Computed values

Rh3Ir5 (P4/mmm) by r²SCAN => ρ 18.79 g/cm3, formation energy with respect to competing phases 12 meV per atom, atomisation energy per atom 6.51 eV per atom, density of states at the Fermi level 0.99 per eV per atom
YPtSb(110) (F-43m) on Ag<sub>2</sub>MoO<sub>4</sub>(110) (Fd-3m) by r2SCAN+rVV10 with HSE06 band edges => band offset VBM(YPtSb) − VBM(Ag<sub>2</sub>MoO<sub>4</sub>) 1.96 eV, band offset CBM(YPtSb) − CBM(Ag<sub>2</sub>MoO<sub>4</sub>) -0.891 eV
ThS<sub>2</sub>(001) (Pnma) with a Cu(111) (Fm-3m) overlayer by r2SCAN+rVV10 => shortest nearest-neighbour distance across the interface 2.40 Å, dipole-induced potential shift at the interface 1.07 eV
BaHCl(001) (P4/nmm) with a Cu<sub>2</sub>HgSiTe<sub>4</sub>(001) (I-42m) overlayer by r2SCAN+rVV10 => work of interfacial separation 0.385 J/m2, shortest nearest-neighbour distance across the interface 2.39 Å, dipole-induced potential shift at the interface 0.411 eV
ZnAl<sub>2</sub>S<sub>4</sub>(111) (Fd-3m) with a NiAs(10-11) (P6<sub>3</sub>/mmc) overlayer, coincidence cell 2 by r2SCAN+rVV10 (remark: this method failed a lab check: work of separation) => work of interfacial separation 1.56 J/m2
Zn0.375Cd0.625Se/Zn0.375Cd0.625Te on GaSb(001) by HSE06 + SOC => band offset CBM(Zn<sub>0.375</sub>Cd<sub>0.625</sub>Te) − CBM(Zn<sub>0.375</sub>Cd<sub>0.625</sub>Se) 0.734 eV, band offset VBM(Zn<sub>0.375</sub>Cd<sub>0.625</sub>Se) − VBM(Zn<sub>0.375</sub>Cd<sub>0.625</sub>Te) -0.806 eV, calculated energy gap of Zn<sub>0.375</sub>Cd<sub>0.625</sub>Se 1.49 eV, calculated energy gap of Zn<sub>0.375</sub>Cd<sub>0.625</sub>Te 1.41 eV
SrS<sub>2</sub>(100) (I4/mcm) on BiOI(001) (P4/nmm), coincidence cell 2 by r2SCAN+rVV10 with HSE06 band edges => band offset VBM(SrS<sub>2</sub>) − VBM(BiOI) 2.06 eV, band offset CBM(SrS<sub>2</sub>) − CBM(BiOI) 2.43 eV
ZnF<sub>2</sub>(101) (P4<sub>2</sub>/mnm) on SnO<sub>2</sub>(101) (P4<sub>2</sub>/mnm), coincidence cell 3 by r2SCAN+rVV10 with HSE06 band edges => band offset VBM(ZnF<sub>2</sub>) − VBM(SnO<sub>2</sub>) -1.24 eV, band offset CBM(ZnF<sub>2</sub>) − CBM(SnO<sub>2</sub>) 2.06 eV